The Sc–Sc complex (Sc(Hf)–Sc(Hf)) in HfZrO₄ (hafnium zirconate) [Pc] (polar orthorhombic phase, Hf and Zr in alternate (001) planes, charge -1, spin 1/2, about C1 symmetry, nucleus: Sc with 7 O at 2.06 to 2.30 Å, part of the defect, 2.25 Å from the atom with the most spin) was studied in PBEsol on HSE06 geometries (remark: transition-metal guests' couplings missed their lab check; this charge is never the stable one), where its isotropic ⁴⁵Sc hyperfine coupling a equals -8.70 MHz and its axial ⁴⁵Sc hyperfine coupling b (A∥ = a + 2b) equals 0.63 MHz.